formula, symmetry, functional, result
V3GeC, Cmcm, DFT-r2SCAN, unscreened Drude plasma energy 3.10 eV; minimum Drude plasma frequency over polarization directions 2.41 eV; lowest plasmon energy 20.98 eV; negative of the ratio of the real to the imaginary part of the permittivity at 633 nm 0.10; fraction of incident sunlight absorbed by an opaque specimen 42 %; daylight transmittance of a 10 nm film 25 %
HfRh2, Cmmm, DFT-r2SCAN, unscreened Drude plasma energy 4.70 eV; minimum Drude plasma frequency over polarization directions 3.50 eV; lowest plasmon energy 10.47 eV; fraction of incident sunlight absorbed by an opaque specimen 42 %; daylight transmittance of a 10 nm film 20 %; spectral extent of optical hyperbolicity 0.00 eV
AgMo6S8, R-3, DFT-r2SCAN, 4d-projected local density of states at the Fermi level per eV per silver atom 0.057; 4d-projected local density of states at the Fermi level per eV per molybdenum atom 0.93; 3p-projected local density of states at the Fermi level per eV per sulfur atom 0.24
Zn2Ga3Al2, Immm, DFT-r2SCAN, interband part of Im ε(ω) at a photon energy of 0.5 eV 118; interband part of Im ε(ω) at a photon energy of 0.75 eV 118; interband part of Im ε(ω) at a photon energy of 1 eV 85; interband part of Im ε(ω) at a photon energy of 1.25 eV 59; interband part of Im ε(ω) at a photon energy of 1.5 eV 54; interband part of Im ε(ω) at a photon energy of 2 eV 33
BiMn2PtO8, Cmmm, r2SCAN+U, reflectivity at 450 nm 28 %; reflectivity at 550 nm 24 %; reflectivity at 633 nm 22 %; reflectivity at 650 nm 22 %
Zr2NiCu3Si4, P-4m2, DFT-r2SCAN, shear modulus G 86.8 GPa; Young modulus 221 GPa; Poisson ratio 0.27; density ρ 6.43 g/cm³; bulk modulus under hydrostatic loading 163 GPa; universal anisotropy index A^U 0.14
NbMn4Rh, F-43m, DFT-r2SCAN, net magnetic moment μ 0.00 μB per atom
IrGe, P63/mmc, DFT-r2SCAN, incompressibility 206 GPa